Computed values

I-42d AgGaS2(101) on Pnma CaSnO3(010) by r2SCAN+rVV10 → ideal work of separation 1.16 J/m2, shortest distance across the interface 1.89 Å, interfacial dipole shift 1.01 eV
AlAs(110) [F-43m]/AlInP2(100) [P-4m2] [zincblende (110)] junction, fit 2 by r2SCAN+rVV10 → work of separation W_sep 2.11 J/m2, minimum film–substrate interatomic distance 2.36 Å, potential step due to the interface dipole -0.08 eV
CoGe2(110) [Cmce]/AuSn(10-10) [P63/mmc] junction by r2SCAN+rVV10 → ideal work of separation 1.78 J/m2, shortest distance across the interface 2.52 Å, Φ(film) − Φ(substrate) 0.12 eV
Te(10-10) [P3121]/KSnAs(10-10) [P63mc] junction by r2SCAN+rVV10 → ideal work of separation 0.49 J/m2, shortest distance across the interface 2.68 Å, interfacial dipole shift 1.35 eV
film of Cu(001) on NiGe(011) (MnP type) by r2SCAN+rVV10 → ideal work of separation 2.62 J/m2, metal–substrate work of adhesion Wa (not exceeding 2σ_metal) 2.62 J/m2, angle of contact 73 °, separation between the metal and substrate slabs 1.68 Å
W5Si3(110) [I4/mcm]/Te(10-10) [P3121] junction by r2SCAN+rVV10 (remark: this method failed a lab check: work of separation) → ideal work of separation 2.42 J/m2
film of AgMg(110) on TiSi-ended Ti5Si3(0001) (Mn5Si3 type) by r2SCAN+rVV10 → ideal work of separation 2.14 J/m2, metal–substrate work of adhesion Wa (not exceeding 2σ_metal) 2.14 J/m2, angle of contact 16 °, separation between the metal and substrate slabs 2.12 Å
I4/mmm TiGa3(112) on I4/mmm Hf3Te2(001) by r2SCAN+rVV10 → ideal work of separation 0.77 J/m2, shortest distance across the interface 2.90 Å, Φ(film) − Φ(substrate) 0.00 eV
Fddd Sc2Te3(001) on I4/mmm SnF4(001) by r2SCAN+rVV10 → ideal work of separation 0.60 J/m2, shortest distance across the interface 1.85 Å, interfacial dipole shift -2.15 eV
P6/mmm LaCu2(0001) on P21/c Bi2O3(010) by r2SCAN+rVV10 (remark: this method failed a lab check: work of separation) → ideal work of separation 2.27 J/m2
bilayer AgNH3Br by r2SCAN+rVV10 → W_sep 0.314 J/m2, shear stiffness Ks 14.9 GPa/nm, interlayer distance between facing atomic planes 0.971 Å
Re(0001) on Ga-ended Ti2GaC(0001) (211 MAX structure) by r2SCAN+rVV10 → ideal work of separation 4.03 J/m2, metal–substrate work of adhesion Wa (not exceeding 2σ_metal) 4.03 J/m2, angle of contact 75 °, separation between the metal and substrate slabs 2.18 Å
Zn(0001) [P63/mmc]/In4Te3(010) [Pnnm] junction by r2SCAN+rVV10 (remark: this method failed a lab check: work of separation) → ideal work of separation 0.33 J/m2
film of Sr(111) on Li2O(111) (antifluorite type) by r2SCAN+rVV10 (remark: this method failed a lab check: a work of adhesion's change between two substrates) → ideal work of separation 0.26 J/m2, metal–substrate work of adhesion Wa (not exceeding 2σ_metal) 0.26 J/m2, angle of contact 114 °
SiS2(010) [Ibam]/Au2O3(010) [Fdd2] junction by r2SCAN+rVV10 → ideal work of separation 1.05 J/m2, shortest distance across the interface 1.62 Å, interfacial dipole shift -1.15 eV
Y3Al5O12(100) [Ia-3d]/KNdS2(10-14) [R-3m] junction by r2SCAN+rVV10 → ideal work of separation 0.92 J/m2, shortest distance across the interface 2.21 Å, interfacial dipole shift -0.28 eV
LaAlO3(11-20) [R-3c]/Li2Se(110) [Fm-3m] junction by r2SCAN+rVV10 → ideal work of separation 1.17 J/m2, shortest distance across the interface 1.82 Å, interfacial dipole shift -0.14 eV
CdZnTe2(001) [P-4m2] [zincblende (100)]/Te(10-10) [P3121] junction by r2SCAN+rVV10 → ideal work of separation 0.28 J/m2, shortest distance across the interface 2.88 Å, interfacial dipole shift 0.53 eV
NbPd3(001) [I4/mmm]/HoHg(100) [Pm-3m] junction by r2SCAN+rVV10 → ideal work of separation 3.66 J/m2, shortest distance across the interface 2.56 Å, Φ(film) − Φ(substrate) 0.98 eV
P63mc CdS(10-10) on I-42m Ag2ZnSnS4(103) by r2SCAN+rVV10 → ideal work of separation 0.58 J/m2, shortest distance across the interface 2.32 Å, interfacial dipole shift -0.07 eV
BeO(10-10) [P63mc]/MnTiO3(0001) [R-3] junction by r2SCAN+rVV10 → ideal work of separation 1.39 J/m2, shortest distance across the interface 1.85 Å, interfacial dipole shift 1.76 eV
film of NiAl(110) on Al-ended Ti2AlN(0001) (211 MAX type) by r2SCAN+rVV10 → ideal work of separation 3.00 J/m2, metal–substrate work of adhesion Wa (not exceeding 2σ_metal) 3.00 J/m2, angle of contact 60 °, separation between the metal and substrate slabs 2.03 Å
ZrB2(0001) [P6/mmm]/WS2(0001) [P63/mmc] junction by r2SCAN+rVV10 (remark: this method failed a lab check: work of separation) → ideal work of separation 2.50 J/m2
CuInTe2(110) [I-42d]/InAs(110) [F-43m] junction by r2SCAN+rVV10 → work of separation W_sep 1.14 J/m2, minimum film–substrate interatomic distance 2.34 Å, potential step due to the interface dipole 0.04 eV